HCN on the Si-terminated (10-12) surface of TaSi2 by detailed balance with unit sticking on r2SCAN+rVV10//rev-vdW-DF2 (remark: the same calculation in rev-vdW-DF2 missed its lab check on binding energies) -> log10 of the thermal desorption rate constant k_des in s⁻¹ at 200 °C -5.5, log10 of the thermal desorption rate constant k_des in s⁻¹ at 300 °C -1.5, log10 of the thermal desorption rate constant k_des in s⁻¹ at 400 °C 1.3
RuO4/α-Al2O3(0001) (clean surface), 0.73 intact molecules per nm² by r2SCAN+rVV10 (remark: the gap nearly closes, so it's sensitive to the cell and method) -> adsorption-induced deformation energy of the surface 1.89 eV, deformation energy of the adsorbate 0.47 eV, interaction term of the adsorption energy, with adsorbate and surface in their deformed geometries -3.92 eV, non-local van der Waals contribution to the adsorption energy -0.32 eV, ΔE_ZPE on adsorption -0.01 eV, maximum harmonic frequency of the adsorbate 950 cm-1
gas-phase dissociation Rh(dmae)2⁻ → Rh(dmae)⁻ + dmae, dmae: 2-dimethylaminoethoxo by ωB97M-V//ωB97X-D3(BJ) (remark: not checked against measurements; a ground state's spin is unsure) -> D(0 K) 4.85 eV
decomposition of adsorbed cyclo[CH2CH2CHCHCH] to adsorbed cyclopentadiene and an adsorbed hydrogen atom on the Al/Ni-terminated (110) face of NiAl by harmonic transition-state theory on r2SCAN+rVV10//rev-vdW-DF2 (remark: the same calculation in rev-vdW-DF2 missed its lab check on barriers) -> log10 of the forward rate constant in s⁻¹ at 200 °C 7.7, log10 of the forward rate constant in s⁻¹ at 300 °C 8.7, log10 of the forward rate constant in s⁻¹ at 400 °C 9.5, log10(k_rev/s⁻¹) at 300 °C, per site at unit coverages 6.2
CHCHCHCCH(ads) → CHCHCH(ads) + CHC(ads) on RuAl(100) with Al termination by optB88-vdW//rev-vdW-DF2 (remark: not checked against measurements) -> reaction energy relative to isolated adsorbed species, without coadsorbate interactions 0.51 eV
wurtzite GaN in P63mc, As on Ga's site, charge +2, no free-carrier scattering, 1e20 defects/cm³, 300 K, relaxation-time approximation by r2SCAN + T-matrix and Boltzmann transport (remark: this method missed its lab check on dopants that give free carriers; the defect's scattering is probably a little low) -> 50% accumulation frequency of the lattice thermal conductivity 2.5 THz, MFP at the 50% point of the phonon thermal conductivity accumulation function 660 nm
C2H5 adsorbed on Si/Ti-terminated Ti5Si3(0001) by rev-vdW-DF2 (remark: the program warned about an electronic state) -> work function shift on adsorption at 1 adsorbate per 1.44 nm² -0.34 eV, maximum harmonic vibrational wavenumber of the adsorbate 3033 cm-1
gas-phase electron-impact dissociative ionization SnClI2 + e⁻ → Cl⁺ + SnI2 + 2e⁻ by CCSD(T)//ωB97X-D3(BJ) (remark: not checked against measurements) -> minimum energy thermochemically required for the reaction at 0 K 14.96 eV
NH2/NH-terminated amorphous Si3N4 (4.3 NH2/nm², 4.3 NH/nm²), reaction [C5H7O2]* + Ru(chd)(CO)3 → [C5H7O2]Ru(chd)(CO)2* + CO (Ru(chd)(CO)3 = tricarbonyl(1,3-cyclohexadiene)ruthenium) at a full inhibitor layer of acetylacetone (enol) (bound by Hacac + NH2* → C5H7O2* + NH3; 3.4 per nm²), less one molecule per cell,, surface cell area 1.16 nm² by rev-vdW-DF2//r2SCAN+rVV10 (remark: not checked against measurements; its edge-sharing tetrahedra may be unusually reactive; one patch of a glass that a learned potential made; the separated products may be too high; the slab has a lower form) -> ΔE_r for non-interacting reactants going to non-interacting products 0.87 eV
gas-phase dissociative electron attachment e⁻ + Ti(NH2)2(NMe2) → Ti(NH2)(NMe2)⁻ + NH2 by PBE0-D3(BJ)//ωB97X-D3(BJ) (remark: not checked against measurements) -> minimum energy thermochemically required for the reaction at 0 K 3.71 eV
a Si dangling bond (backed by three Si) with added F near the interface of SiO2 on Si(001) (model 3), 0.9 Å into the Si from interface 2 by DFT (r2SCAN) (remark: one site in one model; the site was built around H, so may be tight; a lower structure may be missing; not checked against measurements) -> passivation reaction energy referenced to molecular F2 (E_F at Si mid-gap, negative = exothermic) -4.80 eV, energy of passivation by HF with elimination of 1/2 H2 (E_F midway between the Si VBM and CBM, negative if exothermic) -1.98 eV
wurtzite GaN with La on 16.7% of the cation sites, (0001) film at +2% biaxial strain, one quasi-random Ga40La8N48 cell by DFT-PBEsol (remark: not checked against measurements) -> electromechanical coupling coefficient k_t² 4.1 %